Calculations on C12H12N2Te2 in P-1 (uniaxially strained by -1.5% along [001]) with r2SCANh yield a calculated band gap of 2.14 eV.
Calculations on ScFeGe in I4/mmm (spins alternating (001) planes) with AM05 yield a calculated band gap of 0.00 eV.
With PBEsol, we obtain for In3Al2N4As in Imm2 (-0.8% biaxial strain parallel to (001)) a calculated band gap of 0.00 eV.
Calculations on Sn7S6Te in R-3m with r²SCAN yield a calculated band gap of 0.00 eV.
Experiment gives WSi2 (hexagonal, P6222) a band gap of 0.4 eV (film, thermal gap from intrinsic region above 800 K, metastable phase, sheet resistivity vs temperature). Calculations on hexagonal WSi2 in P6222 (+2% uniaxial strain along [0001]) with PBEsol (remark: doubtful: the gap is so narrow that the bands may be crossed or inverted) yield a calculated band gap of 0.10 eV.
Calculations on CuAg3Zn2Si2S8 in P1 (uniaxial [010] strain of +2%, laterally clamped) with HSE06 yield a calculated band gap of 2.49 eV.
With rVV10, we obtain for CSe2 in P42/mnm (started as P42/mnm) a calculated band gap of 1.92 eV.
Calculations on InGa4P2As3 in Imm2 (uniaxially strained by -2% along [010]) with SG4 yield a calculated band gap of 0.53 eV.
Calculations on Ag2ZnSiSe2Te2 in C2 (uniaxially strained by +2% along [100]) with HSE06 yield a calculated band gap of 1.20 eV.
With HSE06, we obtain for Sc3CoRh2Pt6 in C2/m (-1.2% biaxial strain parallel to (001)) a calculated band gap of 0.00 eV.
Calculations on RhNi6Au in P4/mmm with PBEsol yield a calculated band gap of 0.00 eV.
Calculations on CdGa2HfO6 in P-6m2 with mBEEF (remark: doubtful: the cell isn't fully relaxed) yield a calculated band gap of 0.00 eV.
With HSE06, we obtain for MgHg2ZnTe4 in P-4m2 (+1% uniaxial strain along [001]) a calculated band gap of 1.10 eV.
Calculations on germanium carbide in P3m1 with HSE06 yield a calculated band gap of 2.74 eV.
With HSE06, we obtain for Na2BaSrB2O6 in Cm (-2% biaxial strain parallel to (100)) a calculated band gap of 5.53 eV.
With r²SCAN, we obtain for CoRuCuAl2 in P4mm (sheared by +3.6% between the [001] and [100] axes) a calculated band gap of 0.00 eV.
With optB88-vdW, we obtain for NbSn2Se6 in C2/m (at a pressure of 2 GPa) a calculated band gap of 0.00 eV.
Experiment gives GeSe (orthorhombic, Pnma) a band gap of 1.1 eV (indirect). With HISS, we obtain for germanium(II) selenide in P63/mmc a calculated band gap of 0.00 eV.
With HSE06+D3(BJ), we obtain for Hf3VS8 in R-3m a calculated band gap of 0.00 eV.
With HSE06, we obtain for La2Al2Pb3Ge in P3m1 (uniaxially strained by +1.6% along [11-20]) a calculated band gap of 0.00 eV.
With HSE06+D3(BJ), we obtain for C16H22O8 in P-1 (remark: doubtful: the cell isn't fully relaxed) a calculated band gap of 3.99 eV.
Calculations on C8H6Se2 in P21/c (at a pressure of 1 GPa) with B1WC yield a calculated band gap of 3.28 eV.
Calculations on B2PSb in P3m1 with HSE12s yield a calculated band gap of 0.58 eV.
Calculations on C15H10O2 in P-1 with non-SCC DFTB+LJ (tight binding) yield a calculated band gap of 2.48 eV.